DFT results

crystal, space group, functional, shear modulus [GPa], Young's modulus [GPa]
Nb4Fe5Ni2Si, C2/m, r²SCAN, 87, 225
La2Ta2O7Cl2, C2/m, r²SCAN, 59, 155
Li3Fe13Co32Sn14P2, P-4m2, r²SCAN, 85, 220
SnPBr, P41, PBEsol, 11, 29
LiCd2Al5Te10, I-4, r2SCAN+rVV10, 17, 43
alpha-lithium gallate, -, r2SCAN+rVV10, 92, 227
Sc6Pd6CuAl16, Fm-3m, r²SCAN, 70, 175
K6Pd3Br4Cl8, Amm2, r2SCAN+rVV10, 10, 24
NaAg3Bi3AuCr16O56, I4, r²SCAN, 14, 36
La2Mg2Zn2HfWO12, P2/c, r²SCAN, 83, 213
V2WRe4Al, I4/mmm, r²SCAN, 149, 383
Ti5Mo2Zn2C6, R-3m, r²SCAN, 140, 344